Task: estimate the LDA+SOC result for Re3MoSe2Te6 (P3m1, No. 156).
Answer: DOS near EF (about ±0.4 eV) 0.653 states/eV per atom, maximum local spin moment 0.053 μB and magnitude of the largest atomic orbital magnetic moment 0.016 μB

Q: What does SOGGA give for W3Te4 (P63/m, No. 176)?
A: The DOS near EF (about ±0.4 eV) is 0.556 states/eV per atom.

Q: What does mBEEF give for Nb2Pt (P4/nmm, No. 129)?
A: The DOS near EF (about ±0.4 eV) is 0.772 states/eV per atom.

Q: What does DFT-PBEsol give for HfZrNi4B4 (Cmmm, No. 65)?
A: The DOS near EF (about ±0.4 eV) is 0.550 states/eV per atom, the Voigt–Reuss–Hill shear modulus is 158.5 GPa, the Young's modulus E in the Hill approximation is 393.7 GPa, the maximum zone-centre phonon frequency ω_max of the modelled cell is 704.9 cm-1, the formation energy referenced to the I4/mmm phases of HfNi2B2 and ZrNi2B2 is 0.309 meV per atom and the νH is 0.242.

Q: What does LAK give for Nb3Rh (Pm-3n, No. 223)?
A: The DOS near EF (about ±0.4 eV) is 0.747 states/eV per atom.

Q: What does hybrid DFT (HSE06) give for Ba2LaHfO6 (C2/m) (remark: doubtful: a missing or small moment may come from starting with too little spin, or none)?
A: The DOS near EF (about ±0.4 eV) is 0.788 states/eV per atom.

Task: estimate the WC result for CrAg5 (Cmmm, No. 65).
Answer: DOS near EF (about ±0.4 eV) 0.314 states/eV per atom and maximum local spin moment 4.098 μB

Q: What does DFT-PBEsol give for YMoO3 (Pnma, No. 62) (+1.2% uniaxial strain parallel to [001]) (remark: not the ground state)?
A: The DOS near EF (about ±0.4 eV) is 0.503 states/eV per atom, the near-EF spin polarization is 26.72 % and the maximum local spin moment is 0.461 μB.

Task: estimate the DFT-PBEsol result for TaCu3Zn2 (P4/mmm, No. 123).
Answer: DOS near EF (about ±0.4 eV) 0.416 states/eV per atom

Task: estimate the TM result for Co2RhNi3Mg6 (Immm) (+2% biaxial strain in the (001) plane).
Answer: DOS near EF (about ±0.4 eV) 0.753 states/eV per atom, E_strain 7.007 meV per atom and avg. in-plane stress (+ = tension) 4.176 GPa

Task: estimate the TPSS result for SnSi11 (P3m1, No. 156).
Answer: DOS near EF (about ±0.4 eV) 0.097 states/eV per atom

Q: What does revTPSS give for TiAlRu2 (C2/m, No. 12)?
A: The DOS near EF (about ±0.4 eV) is 0.625 states/eV per atom.